DFT results

The recoil ejection of Cl from the surface of Si(100)-(2×1), with one Cl on each dimer atom (kick 50° from the outward normal at a random open azimuth to the Cl atom, which has 1 Cl-Si bond to the surface and is outermost, 1.18 nm² cell at 0 K) was studied in HSE06 on r2SCAN geometries (remark: the same calculation in r2SCAN missed its lab check on differences between elements' cohesive energies), where its energy to remove a neutral Cl atom to infinity without relaxation equals 4.06 eV.